Calculated properties

| formula | functional | remark | reaction enthalpy at 298 K [kJ/mol] |
|---|---|---|---|
| gas-phase reaction Al(OtBu)3 + H2O → Al(OH)(OtBu)2 + tBuOH | r²SCAN-D4//PBE0-D3(BJ) | not checked against measurements | 3.1 |